Simulation summary

Task: estimate the MACE-MPA-0 (machine-learned potential) result for GeTa2C2Sn (P3m1) (-1% biaxial strain in the (0001) plane).
Answer: elastic strain energy 1.939 meV per atom and average in-plane normal stress (+ tensile, − compressive) -1.862 GPa

Q: What does SevenNet-l3i5 (machine-learned potential) give for Zn5HgSe6 (Pm, #6) (biaxially strained by +2% in the (001) plane)?
A: The elastic strain energy is 5.817 meV per atom and the average in-plane normal stress (+ tensile, − compressive) is 1.843 GPa.

Q: What does MACE-MPA-0+D3(BJ) (machine-learned potential) give for Al2CS (R3m, #160) (biaxially strained by -3% in the (0001) plane, cell otherwise fixed)?
A: The elastic strain energy is 31.05 meV per atom and the average in-plane normal stress (+ tensile, − compressive) is -12.05 GPa.

Task: estimate the rigid-ion Morse (force field) result for triclinic CaGe2O5 (uniaxial strain ∥ [010]: +1.5%) (remark: doubtful).
Answer: elastic strain energy 1.047 meV per atom and σ_uniaxial (tensile > 0) 1.661 GPa

Q: What does r²SCAN give for AuTe2I (Pmma, #51) (uniaxial strain ∥ [010]: -1.6%)?
A: The elastic strain energy is 1.925 meV per atom and the σ_uniaxial (tensile > 0) is -1.236 GPa.

Task: estimate the PET-OMAD-S+D3(BJ) (machine-learned potential) result for NbScPb2O6 (Amm2, #38) (uniaxial strain ∥ [100]: +1%).
Answer: elastic strain energy 0.801 meV per atom and σ_uniaxial (tensile > 0) 1.891 GPa

Q: What does SevenNet-l3i5 (machine-learned potential) give for ZrNb3O8 (Cmmm, #65) (biaxially strained by +3.6% in the (010) plane, cell otherwise fixed)?
A: The elastic strain energy is 49.48 meV per atom and the average in-plane normal stress (+ tensile, − compressive) is 19.36 GPa.

Q: What does PET-OMat-S (machine-learned potential) give for a two-dimensional crystal of SnVS4 (in-plane uniaxial ε = +1%, ⊥ shortest lattice translation)?
A: The elastic strain energy is 0.783 meV per atom and the uniaxial stress as force per unit width (positive for tension) is 0.669 N/m.

Q: What does MEAM (force field) give for Fe2Ni (C2/m) (+1% biaxial strain in the (001) plane, other dimensions held)?
A: The elastic strain energy is 2.647 meV per atom and the average in-plane normal stress (+ tensile, − compressive) is 3.553 GPa.

Q: What does PET-OMat-S (machine-learned potential) give for Cu4RbS3 (P4/mmm, #123) (+5.4% shear deformation between [110] and [001])?
A: The elastic strain energy is 3.242 meV per atom and the σ_shear is 1.044 GPa.

Task: estimate the PET-OMAD-S (machine-learned potential) result for FeAsS (P21/c) (-2.25% biaxial strain in the (001) plane, other dimensions held).
Answer: elastic strain energy 18.87 meV per atom and average in-plane normal stress (+ tensile, − compressive) -10.26 GPa

Q: What does GGA-PBEsol give for In2AuAg5 (C222, #21) (uniaxial strain ∥ [010]: -1.6%) (remark: doubtful)?
A: The elastic strain energy is 0.856 meV per atom.